We ran LDA on V2Sn (I4/mmm) and found that its electronic density of states near the Fermi level (within about 0.2 eV) is 0.706 states/eV per atom and its mean carrier speed at the Fermi energy is 3.130 10⁵ m/s.
When the orthorhombic Ga5Co6Ge (010) surface (Cmmm) (thickness t = 6.0 Å) is calculated with HSE03, the electronic density of states near the Fermi level (within about 0.2 eV) is 0.290 states/eV per atom, the spin polarization near the Fermi level is -40.90 % and the maximum spin magnetic moment on a single atom is 1.734 μ_B.
We ran MS-B86bl on the tetragonal Al2AgMn (110) surface (P4/mmm) (thickness t = 3.9 Å) (remark: doubtful) and found that its electronic density of states near the Fermi level (within about 0.2 eV) is 0.520 states/eV per atom.
We ran LDA on the tetragonal SnZnPdIr (100) surface (I-4m2) (thickness t = 12.4 Å) and found that its electronic density of states near the Fermi level (within about 0.2 eV) is 0.384 states/eV per atom.
When the (101) surface of SrRuZnP (P4/nmm) (11.1 Å film) is calculated with r2SCAN, the electronic density of states near the Fermi level (within about 0.2 eV) is 0.431 states/eV per atom.
When the (100) surface of CePdAl3 (I4mm) (10.6 Å film) is calculated with MS-PBEl, the electronic density of states near the Fermi level (within about 0.2 eV) is 1.513 states/eV per atom.
When the cubic SnNiRhHf (110) surface (F-43m) (thickness t = 9.0 Å) is calculated with LDA, the electronic density of states near the Fermi level (within about 0.2 eV) is 0.717 states/eV per atom.
We ran vdW-DF2 on a (110)-oriented film of Mo3TaTi2 (slab thickness of about 9 Å) and found that its electronic density of states near the Fermi level (within about 0.2 eV) is 0.992 states/eV per atom.
When the monoclinic Sn2ZnSr (010) surface (P21/m) (thickness t = 4.5 Å) is calculated with r²SCAN+SOC (remark: doubtful), the electronic density of states near the Fermi level (within about 0.2 eV) is 0.551 states/eV per atom.
When the monoclinic CuAgCo (100) surface (C2/m) (thickness t = 11.9 Å) is calculated with PBEsol, the electronic density of states near the Fermi level (within about 0.2 eV) is 0.800 states/eV per atom, the spin polarization near the Fermi level is -61.10 % and the maximum spin magnetic moment on a single atom is 1.818 μ_B.
We ran r2SCAN on the monoclinic AgBaF6 (010) surface (C2/m) (thickness t = 7.7 Å) and found that its electronic density of states near the Fermi level (within about 0.2 eV) is 0.365 states/eV per atom.
When the (110) surface of TiMnRuAl (F-43m) (8.4 Å film) is calculated with WC, the electronic density of states near the Fermi level (within about 0.2 eV) is 0.856 states/eV per atom, the spin polarization near the Fermi level is -36.96 % and the maximum spin magnetic moment on a single atom is 3.281 μ_B.
We ran TM on a (100) film of Ta2WB2 (about 12 Å thick (on the ordered crystal's own axes), with Mo for the outermost Ta) and found that its electronic density of states near the Fermi level (within about 0.2 eV) is 0.432 states/eV per atom.
We ran LDA on a (001)-oriented film of Zr3Se4 (t ≈ 12 Å, outermost Se atoms replaced with Te) and found that its electronic density of states near the Fermi level (within about 0.2 eV) is 0.440 states/eV per atom.
We ran LDA on the monoclinic Ni3Ru4 (001) surface (C2/m) (thickness t = 22.8 Å) and found that its electronic density of states near the Fermi level (within about 0.2 eV) is 1.178 states/eV per atom.
We ran r2SCAN on the tetragonal CrMn2CGe (100) surface (I4/mcm) (thickness t = 7.8 Å) and found that its electronic density of states near the Fermi level (within about 0.2 eV) is 0.453 states/eV per atom, its spin polarization near the Fermi level is -33.40 % and its maximum spin magnetic moment on a single atom is 3.309 μ_B.
We ran PBEsol on the (100) surface of MoPt2 (Immm) (9.6 Å film) and found that its electronic density of states near the Fermi level (within about 0.2 eV) is 0.627 states/eV per atom.
We ran vdW-DF-cx on the orthorhombic Pt2ScSi (010) surface (Cmcm) (thickness t = 14.6 Å) and found that its electronic density of states near the Fermi level (within about 0.2 eV) is 0.289 states/eV per atom.
We ran HSE12 on a (100)-oriented film of In2Au2Ca (about 9 Å thick, orientation given in the ordered crystal's axes, with tin in place of the outermost indium) and found that its electronic density of states near the Fermi level (within about 0.2 eV) is 0.442 states/eV per atom.
When Ti2TaZn6 (P6/mmm) is calculated with r²SCAN+SOC, the electronic density of states near the Fermi level (within about 0.2 eV) is 0.643 states/eV per atom.
We ran HISS on the tetragonal GaAg2CaS4 (100) surface (I-42m) (thickness t = 6.8 Å) and found that its electronic density of states near the Fermi level (within about 0.2 eV) is 0.402 states/eV per atom.
When the (100) surface of PuOF (P4/nmm) (5.9 Å film) is calculated with PBEsol (remark: doubtful), the electronic density of states near the Fermi level (within about 0.2 eV) is 1.536 states/eV per atom and the spin polarization near the Fermi level is 100 %.
When the monoclinic WSb2S (110) surface (C2/m) (thickness t = 15.6 Å) is calculated with HSE06, the electronic density of states near the Fermi level (within about 0.2 eV) is 0.173 states/eV per atom.
We ran r²SCAN+SOC on tetragonal InAu3Sb2 (I4/mmm) and found that its electronic density of states near the Fermi level (within about 0.2 eV) is 0.387 states/eV per atom.
When a (100)-oriented film of Ag5Pt2 (thickness ≈ 9 Å, indexed as {310} in the underlying cubic cell, Hg substituted for the outermost Ag) is calculated with PBEsol (remark: doubtful), the electronic density of states near the Fermi level (within about 0.2 eV) is 0.448 states/eV per atom.
When cubic Mn2TaGe (Fm-3m) is calculated with r²SCAN+rVV10, the electronic density of states near the Fermi level (within about 0.2 eV) is 0.349 states/eV per atom, the mean carrier speed at the Fermi energy is 3.822 10⁵ m/s, the spin polarization near the Fermi level is -0.87 % and the maximum spin magnetic moment on a single atom is 3.164 μ_B.
When Ir3Ni (P4/mmm) is calculated with vdW-DF-cx, the electronic density of states near the Fermi level (within about 0.2 eV) is 1.121 states/eV per atom and the mean carrier speed at the Fermi energy is 4.029 10⁵ m/s.
When a (010)-oriented film of YbNi (t ≈ 10 Å, outermost Ni atoms replaced with Cu) is calculated with PBEsol (remark: doubtful: the average over energy may be far from the value at the Fermi level itself, and can even change the other way), the electronic density of states near the Fermi level (within about 0.2 eV) is 6.747 states/eV per atom.
When a (10-11) film of Y4Rh2Au (about 12 Å thick (on the ordered crystal's own axes)) is calculated with HSE06, the electronic density of states near the Fermi level (within about 0.2 eV) is 0.625 states/eV per atom.
We ran HSE06 on a (100)-oriented film of Zn2BaSb2 (about 13 Å thick, orientation given in the ordered crystal's axes, with copper in place of the outermost zinc) (remark: doubtful) and found that its electronic density of states near the Fermi level (within about 0.2 eV) is 0.183 states/eV per atom.
When orthorhombic SnNi2As (Pmmn) is calculated with r²SCAN+rVV10, the electronic density of states near the Fermi level (within about 0.2 eV) is 0.513 states/eV per atom.
When the (100) surface of WRhPtNi (I-4m2) (7.6 Å film) is calculated with r2SCAN, the electronic density of states near the Fermi level (within about 0.2 eV) is 1.037 states/eV per atom.